Ni$_{2}$AuSe$_{3}$ (P-3m1, no. 164), Pt substitutional on Ni (6-fold site), 1 in 12 | PET-OMat-S (machine-learned potential) | substitutional energy -0.14 eV
LaAg$_{3}$Al (I4mm, no. 107) | HSE06 hybrid DFT | average DOS within approximately ±0.2 eV of the Fermi level 0.632 states/eV per atom
Ge$_{4}$SSe$_{3}$ (P2$_{1}$, no. 4), Ga substitutional on Ge (site 4 of 4), 1 in 16 | r2SCAN+rVV10 | substitutional energy 0.08 eV
Ag2CuSbSe4 (I-42m), (100) surface, 14.3 Å film | HSE06 hybrid DFT (remark: doubtful: it includes the strain energy of another functional's geometry) | surface formation energy 0.50 J/m²
Ru5Rh7 (P2/m), neutral Ru vacancy (next to 6 Rh and 6 Ru), 24-atom cell | r2SCAN+rVV10 | average DOS within approximately ±0.4 eV of the Fermi level 1.106 states/eV per atom
CaAl$_{2}$Te$_{4}$ (100) (P4/nbm, no. 125), 12.0 Å film | DFT (PBEsol) | valence band maximum below the vacuum level 5.58 eV
Hf2ZrC3 (P-1), Sc substituting for Zr, 1 in 4 | r2SCAN+SOC | average DOS within approximately ±0.4 eV of the Fermi level 0.165 states/eV per atom
D022 niobium trialuminide, Hf substitutional on Al (site 1 of 2), 1 in 27 | HSE06 hybrid DFT | substitutional energy 1.09 eV